{"formula": "distrontium stannate", "sg": "P42/ncm", "case": "Sc-for-Sr substitution, sublattice concentration 1/8", "xc": "r2SCAN+D3(BJ)-ATM", "substitution energy [eV]": 0.81}
{"formula": "Sr2Pd3GaGe4", "sg": "C222", "case": "K-for-Sr substitution, sublattice concentration 1/6", "xc": "HSE06 hybrid DFT", "remark": "doubtful: it includes the strain energy of another functional's geometry", "substitution energy [eV]": 2.03}
{"formula": "alpha-MoB2", "sg": "P6/mmm", "case": "F substituting for B, 1 in 16", "xc": "DFT-LDA", "remark": "doubtful: it includes the strain energy of another functional's geometry", "substitution energy [eV]": 1.54}
{"formula": "A15 Ta3Au", "sg": "Pm-3n", "case": "As-for-Au substitution, sublattice concentration 1/8", "xc": "PET-OMat-S (machine-learned potential)", "substitution energy [eV]": -0.61}
{"formula": "La2STe2", "sg": "Cmc21", "case": "Sb-for-Te substitution (10-fold site), sublattice concentration 1/12", "xc": "r2SCAN meta-GGA", "substitution energy [eV]": 2.05}
{"formula": "zeta′-Au5Sn", "case": "Ca-for-Au substitution (next to 10 Au and 2 Sn), sublattice concentration 1/20", "xc": "GGA-PBEsol", "substitution energy [eV]": -1.73}
{"formula": "Ba3SnN", "sg": "Pm-3m", "case": "In-for-Sn substitution, sublattice concentration 1/8", "xc": "SevenNet-0 (machine-learned potential)", "substitution energy [eV]": 0.70}
{"formula": "Al2BP2As", "sg": "I-4m2", "case": "Sb substituting for P, 1 in 18", "xc": "WC", "remark": "doubtful: it includes the strain energy of another functional's geometry", "substitution energy [eV]": 1.18}
{"formula": "Sn2InSbSe5", "sg": "P21", "case": "Bi-for-Sn substitution (2-fold site), sublattice concentration 1/8", "xc": "r2SCAN+rVV10", "substitution energy [eV]": 0.66}
{"formula": "La2Y2Lu2O9", "sg": "P-3m1", "case": "Zr-for-Y substitution, sublattice concentration 1/6", "xc": "r2SCAN meta-GGA", "substitution energy [eV]": 1.77}
{"formula": "La2Cu2O5", "sg": "Pbam", "case": "B substituting for Cu, 1 in 8", "xc": "r2SCAN+SOC", "substitution energy [eV]": -3.45}
{"formula": "ZrRhAl2", "sg": "P4/mmm", "case": "Sn-for-Al substitution, sublattice concentration 1/16", "xc": "r2SCAN+SOC", "substitution energy [eV]": 0.91}